Calculated properties

According to HSE06, a missing O atom adjacent to Sn on the In site in InGaZnO4 in P2/m (atomically ordered alloy) has an E_b (Fermi energy at the valence band edge, positive = bound) of -0.83 eV, an E_b (Fermi energy at mid-gap, positive = bound) of -0.83 eV, an E_b (Fermi energy at the conduction band edge, positive = bound) of -0.05 eV and an E_b (neutral defects, positive = bound) of -0.05 eV.